{"compound": "Sr2SeTe", "space_group": "P4/mmm", "method": "DFT-LDA", "volume [Å³/atom]": 32}